With RPBE, we obtain for P diffusion along the Σ13 (31-40)[0001] symmetric tilt grain boundary in hcp Ru (remark: the same calculation in r2SCAN missed its lab check) an E(substitutional P) − E(most stable P state there) of 0.00 eV, an energy of substitutional P paired with an Ru-site vacancy, relative to the lowest-energy P state there of 1.02 eV and an energy of interstitial or interstitialcy P above the most favourable P configuration there of 0.69 eV.